Simulation summary

VW2Si2C5 (#156); SCAN+rVV10; enthalpy of formation 0.25 eV per atom
VTa2HfC2 (#6); PET-OMAD-S (machine-learned potential); enthalpy of formation -0.59 eV per atom
Sn4As7N (#146); r2SCAN+rVV10; enthalpy of formation 0.09 eV per atom
GaCo2Sc3 (#123); DFT-LDA (remark: doubtful: it includes the strain energy of another functional's geometry); enthalpy of formation -0.48 eV per atom
Pd2AuSbSn (#156); optB88-vdW; enthalpy of formation -0.27 eV per atom
ordered Cd0.2Hg0.8Se (#82); r2SCAN+D4 (remark: doubtful: it includes the strain energy of another functional's geometry); enthalpy of formation -0.33 eV per atom
ZnCo3Ge2 (P6/mmm); HSE06 hybrid DFT (remark: doubtful: it includes the strain energy of another functional's geometry); enthalpy of formation -0.03 eV per atom
NiPtSi (#129); MACE-MPA-0 (machine-learned potential); enthalpy of formation -0.62 eV per atom
BaTaN2 (R-3m); PET-OMat-S (machine-learned potential); enthalpy of formation -0.89 eV per atom
ordered In0.5Ga0.5BSb2 (#38); r2SCAN meta-GGA; enthalpy of formation 0.27 eV per atom
ZnHf2C (#194); r2SCAN meta-GGA; enthalpy of formation -0.63 eV per atom
Ta2ZnO6 (#44); DFT-LDA (remark: doubtful: it includes the strain energy of another functional's geometry); enthalpy of formation -2.86 eV per atom
VNbCSn (#164); r2SCAN meta-GGA; enthalpy of formation -0.45 eV per atom
Ga4AlN5 (I-4); HSE06 hybrid DFT (remark: doubtful: it includes the strain energy of another functional's geometry); enthalpy of formation -0.74 eV per atom
Ta3ZrSiGe3Te4 (#8); r2SCAN+D3(BJ); enthalpy of formation -0.46 eV per atom
CaSe3 (#63); TM; enthalpy of formation -0.90 eV per atom